{"compound": "HfNbTa2Ge2", "space_group": "Cmcm", "system": "at 2.5 GPa", "method": "r²SCAN", "density of states N(E) averaged over approximately EF ± 0.4 eV [states/eV per atom]": 0.400}
{"compound": "Ge₃Sb₂Se₂Te₄", "space_group": "R3m", "method": "optPBE-vdW", "density of states N(E) averaged over approximately EF ± 0.4 eV [states/eV per atom]": 0.271}
{"compound": "Rh₂Ta", "space_group": "P2₁/m", "method": "GGA-PBEsol", "density of states N(E) averaged over approximately EF ± 0.4 eV [states/eV per atom]": 0.668}
{"compound": "ZnAl₂Mo₃V₆", "space_group": "Immm", "method": "r²SCAN+SOC", "density of states N(E) averaged over approximately EF ± 0.4 eV [states/eV per atom]": 0.983}
{"compound": "PdSrAs", "space_group": "Cmcm", "method": "GGA-PBEsol", "remark": "doubtful", "density of states N(E) averaged over approximately EF ± 0.4 eV [states/eV per atom]": 0.607}
{"compound": "Ga₃RuCa₂", "space_group": "R3̄m", "method": "GGA-PBEsol", "density of states N(E) averaged over approximately EF ± 0.4 eV [states/eV per atom]": 0.600}
{"compound": "Sn₃PtSr", "space_group": "Fmm2", "method": "HISS", "density of states N(E) averaged over approximately EF ± 0.4 eV [states/eV per atom]": 0.266}
{"compound": "SnAlMo₆", "space_group": "Pm3̄", "method": "r²SCAN", "density of states N(E) averaged over approximately EF ± 0.4 eV [states/eV per atom]": 0.488, "GH [GPa]": 122.2, "Young's modulus (Voigt–Reuss–Hill average) [GPa]": 312.1, "maximum phonon frequency at Γ (simulation cell) [cm-1]": 329.6, "excess enthalpy over a mechanical mixture of Pm3̄n Mo₃Sn and Pm3̄n Mo₃Al [meV per atom]": 4.453, "VRH Poisson's ratio": 0.278}
{"compound": "CuZnPb₄O₆", "space_group": "C2/m", "method": "optB86b-vdW", "density of states N(E) averaged over approximately EF ± 0.4 eV [states/eV per atom]": 0.158, "spin polarisation in the vicinity of the Fermi level [%]": -0.74, "maximum site-projected spin moment [μ_B]": 0.437}
{"compound": "Ru", "space_group": "Cmcm", "method": "vdW-DF-C09", "density of states N(E) averaged over approximately EF ± 0.4 eV [states/eV per atom]": 0.817}
{"compound": "ordered Zr₀.₅Ti₁.₅PbO₂", "space_group": "Amm2", "method": "r²SCAN+rVV10", "density of states N(E) averaged over approximately EF ± 0.4 eV [states/eV per atom]": 0.537, "spin polarisation in the vicinity of the Fermi level [%]": 65.46, "maximum site-projected spin moment [μ_B]": 0.765, "excess enthalpy over a mechanical mixture of I4/mmm Zr₂PbO₂ and I4/mmm Ti₂PbO₂ [meV per atom]": 1.151}
{"compound": "Sc₄AsS₃", "space_group": "I4/mmm", "method": "r²SCAN+rVV10", "density of states N(E) averaged over approximately EF ± 0.4 eV [states/eV per atom]": 0.461}
{"compound": "ordered CaAuAs₀.₅P₀.₅", "space_group": "Cm", "method": "HSE", "density of states N(E) averaged over approximately EF ± 0.4 eV [states/eV per atom]": 0.167, "excess enthalpy over a mechanical mixture of P6̄m2 CaAuAs and P6̄m2 CaAuP [meV per atom]": 0.053}
{"compound": "epsilon-Ti₂N", "method": "HSEsol", "density of states N(E) averaged over approximately EF ± 0.4 eV [states/eV per atom]": 0.339}
{"compound": "HfMnGe", "space_group": "P-62m", "method": "HSE", "density of states N(E) averaged over approximately EF ± 0.4 eV [states/eV per atom]": 0.259, "spin polarisation in the vicinity of the Fermi level [%]": -42.65, "maximum site-projected spin moment [μ_B]": 3.881}
{"compound": "Pd₃Mg₂Sb", "space_group": "C2/m", "method": "GGA-PBEsol", "density of states N(E) averaged over approximately EF ± 0.4 eV [states/eV per atom]": 0.349}
{"compound": "Ir₅Fe", "space_group": "Cmmm", "system": "uniaxially strained by -1.2% along [100]", "method": "TPSS", "density of states N(E) averaged over approximately EF ± 0.4 eV [states/eV per atom]": 1.052, "maximum site-projected spin moment [μ_B]": 2.606}
{"compound": "Sr2Au2InAg", "space_group": "P1", "method": "LDA", "density of states N(E) averaged over approximately EF ± 0.4 eV [states/eV per atom]": 0.526}
{"compound": "Bi₃Ca₂", "space_group": "C2/m", "method": "HSE", "density of states N(E) averaged over approximately EF ± 0.4 eV [states/eV per atom]": 0.325}
{"compound": "SnCuZnSiAs₄", "space_group": "I4̄", "method": "mTASK", "density of states N(E) averaged over approximately EF ± 0.4 eV [states/eV per atom]": 0.331}
{"compound": "Al₃RuMo₂", "space_group": "P6₃/mmc", "system": "in the Nb₂RuAl₃ lattice", "method": "r²SCAN", "density of states N(E) averaged over approximately EF ± 0.4 eV [states/eV per atom]": 0.545}
{"compound": "ZrGe₅Ta₂C₂", "space_group": "I4/mmm", "method": "r²SCAN+SOC", "density of states N(E) averaged over approximately EF ± 0.4 eV [states/eV per atom]": 0.667}
{"compound": "ordered Mg₀.₇₅Cd₀.₂₅Ge₂", "space_group": "R3̄m", "method": "vdW-DF2", "density of states N(E) averaged over approximately EF ± 0.4 eV [states/eV per atom]": 0.284}
{"compound": "ordered Ta₀.₅Nb₁.₅Mn", "space_group": "Fmm2", "method": "GGA-PBEsol", "density of states N(E) averaged over approximately EF ± 0.4 eV [states/eV per atom]": 1.271, "spin polarisation in the vicinity of the Fermi level [%]": 0.75, "GH [GPa]": 35.15, "Young's modulus (Voigt–Reuss–Hill average) [GPa]": 99.57, "maximum phonon frequency at Γ (simulation cell) [cm-1]": 280.8, "maximum site-projected spin moment [μ_B]": 0.498}
{"compound": "CuRh₃Ir", "space_group": "Cm", "method": "GGA-PBEsol", "density of states N(E) averaged over approximately EF ± 0.4 eV [states/eV per atom]": 1.147, "GH [GPa]": 142.2, "Young's modulus (Voigt–Reuss–Hill average) [GPa]": 365.8, "maximum phonon frequency at Γ (simulation cell) [cm-1]": 230.7, "VRH Poisson's ratio": 0.286, "longitudinal wave speed cL in a polycrystal [km/s]": 5.789}
{"compound": "Ti₅NbC₆", "space_group": "P3̄m1", "method": "SG4", "density of states N(E) averaged over approximately EF ± 0.4 eV [states/eV per atom]": 0.220}
{"compound": "RuGe", "space_group": "Pnma", "system": "in the NiGe lattice", "method": "WC", "density of states N(E) averaged over approximately EF ± 0.4 eV [states/eV per atom]": 0.812}
{"compound": "AuAg₂Pt₃Ca₃Sr₃", "space_group": "C2", "system": "(100)-plane biaxial strain: +1.2%", "method": "r²SCAN", "density of states N(E) averaged over approximately EF ± 0.4 eV [states/eV per atom]": 0.386, "strain energy [meV per atom]": 2.301, "average in-plane stress (σxx + σyy)/2 (tensile > 0) [GPa]": 1.128}
{"compound": "Zn₂CdCu₃O₆", "space_group": "P3m1", "method": "GGA-PBEsol", "density of states N(E) averaged over approximately EF ± 0.4 eV [states/eV per atom]": 0.670, "spin polarisation in the vicinity of the Fermi level [%]": -7.27}
{"compound": "MgHfAg4", "space_group": "Cmmm", "method": "r²SCAN", "density of states N(E) averaged over approximately EF ± 0.4 eV [states/eV per atom]": 0.365, "maximum phonon frequency at Γ (simulation cell) [cm-1]": 234.2}
{"compound": "ordered Sc₃Au₂Al₀.₅In₀.₅", "space_group": "I4/mmm", "method": "HISS", "density of states N(E) averaged over approximately EF ± 0.4 eV [states/eV per atom]": 0.410}
{"compound": "PbZr₂O₂", "space_group": "I4/mmm", "method": "r²SCAN", "density of states N(E) averaged over approximately EF ± 0.4 eV [states/eV per atom]": 0.433}